Computed values

With r²SCAN, we obtain for Mo in place of Ti at the interface of C54-TiSi2(111) on Si(001) (1.12×10¹⁴ per cm²) (remark: an idealized interface; this method failed its lab check) an E_seg (bulk C54-TiSi2 → interface) of -0.06 eV and a change in electron barrier height upon doping of -0.02 eV.

With HSE06 + SOC, we obtain for In0.3125Ga0.6875As0.25P0.75/InxGa1−xP (x = 0.375), (001) orientation, at the in-plane lattice constant of In0.375Ga0.625P a CBO (In0.375Ga0.625P relative to In0.3125Ga0.6875As0.25P0.75) of 0.078 eV, a VBO (In0.3125Ga0.6875As0.25P0.75 relative to In0.375Ga0.625P) of 0.182 eV, a calculated bandgap of In0.3125Ga0.6875As0.25P0.75 of 1.798 eV and a calculated bandgap of In0.375Ga0.625P of 2.057 eV.

With r2SCAN+rVV10 with HSE06 band edges, we obtain for AlAs(110) (F-43m) deposited on ZnSnAs2(110) (I-42d), lattice match 4 (remark: this method missed its lab check) a VBO (AlAs relative to ZnSnAs2) of -0.76 eV and a CBO (AlAs relative to ZnSnAs2) of 0.58 eV.

With r2SCAN+rVV10 with HSE06 band edges, we obtain for Im-3m Nb(110) on Cc Cu2SiSe3(010) (remark: this method failed a lab check: a barrier's change between two metals on one substrate) an electron Schottky barrier of 0.58 eV and a hole Schottky barrier of 0.83 eV.

Calculations on ZnSnSb2(100) (I-42d)/MgSe(100) (Fm-3m) with r2SCAN+rVV10 yield an interface separation energy of 0.17 J/m², a shortest nearest-neighbor distance across the interface of 3.10 Å and a dipole-induced potential shift at the interface of -0.14 eV.

With r²SCAN, we obtain for the Ni2Si/Cd2SeTe(001) contact a specific interface energy γi of 1.37 J/m².

With r2SCAN+rVV10 with HSE06 band edges, we obtain for HfO2(100) (Pca2_1) deposited on CaMnO3(010) (Pnma) a VBO (HfO2 relative to CaMnO3) of -1.46 eV and a CBO (HfO2 relative to CaMnO3) of 2.67 eV.

With r2SCAN with HSE06 band edges, we obtain for Nb3Sn on Ga2AsP(001) (remark: this method failed its lab check) an electron Schottky barrier of 0.78 eV and a hole Schottky barrier of 1.03 eV.

Calculations on I4/mmm MoSi2(001) on Fm-3m NiSi2(111) with r2SCAN+rVV10 yield an interface separation energy of 2.58 J/m², a shortest nearest-neighbor distance across the interface of 2.28 Å and a work function of MoSi2 minus that of NiSi2 of -0.03 eV.

With r2SCAN+rVV10, we obtain for P63/mcm Ti5Si3(10-10) on Pnma SnSe(100) a shortest nearest-neighbor distance across the interface of 2.50 Å and a dipole-induced potential shift at the interface of 0.08 eV.

With r2SCAN+rVV10, we obtain for P4/mmm TiAlN2(001) [rock salt (100)] on Pna21 CdP2(100) a shortest nearest-neighbor distance across the interface of 2.49 Å and a dipole-induced potential shift at the interface of -1.92 eV.

With r2SCAN+rVV10 with HSE06 band edges, we obtain for Pd(111) on CaO(110) (rock salt structure) an electron Schottky barrier of 2.73 eV.

Calculations on Mg incorporated on Ge or Si sites at the boundary between the Si0.75Ge0.25 layer and the underlying Si(110) (1.19×10¹⁴ atoms/cm²) with r²SCAN (remark: another sort of site lies lower; the alloy is an ordered stand-in) yield an energy with respect to the main interfacial site when replacing germanium in the first atomic layer of Si0.75Ge0.25 of 0.04 eV, an energy with respect to the main interfacial site when replacing silicon in the first atomic layer of Si0.75Ge0.25 of 0.00 eV, a relative energy (Si site in the 2nd atomic layer of Si0.75Ge0.25 vs. main interface site) of 0.00 eV, a relative energy (Ge site in the 2nd atomic layer of Si0.75Ge0.25 vs. main interface site) of 0.01 eV, an energy for Ge-site substitution in the Si0.75Ge0.25 interior with respect to the main interfacial site of 0.00 eV and a ΔE (main interface site → interstitial site in bulk Si0.75Ge0.25) of -0.08 eV.

With r2SCAN+rVV10 with HSE06 band edges, we obtain for MgAu(110) (Pm-3m) deposited on AlN(10-10) (P6_3mc) (remark: this method failed a lab check: a barrier's change between two metals on one substrate) an electron Schottky barrier of 3.05 eV and a hole Schottky barrier of 2.59 eV.

Calculations on an a-Sn0.9Mg0.1O1.9/GaN stack with r²SCAN (remark: a learned potential made the glass) yield a density of the insulating layer of 5.898 g/cm³ and an insulator ε∞ of 3.928.

With r2SCAN+rVV10 with HSE06 band edges, we obtain for Fm-3m Au(110) on P4mm PbTiO3(100) (remark: this method failed a lab check: a barrier's change between two metals on one substrate) an electron Schottky barrier of 1.23 eV and a hole Schottky barrier of 1.63 eV.